First-principles data

Crystal  Symmetry  System  Theory  ΔH relative to Amm2 [meV atom⁻¹]
cubic Hf₂KLaO₆  Fm-3m, #225  P = 8 GPa  PET-OMAD-S (machine-learned potential)  37.23